r2SCAN meta-GGA predicts that NbZrHfN3 (I4mm) ((110)-plane biaxial strain: +1%) has an E_strained − E_unstrained of 4.237 meV per atom and a mean in-plane stress (negative in compression) of 6.187 GPa.